monoclinic InTaO4 (indium orthotantalate) [C2/m], (001)-oriented surface, 19.9 Å film; vdW-DF-cx (remark: doubtful: it includes the strain energy of another functional's geometry); surface energy: 1.21 J/m2
triclinic PdCu4Ni2 [P-1]; EAM (force field); volume: 12.1 Å³/atom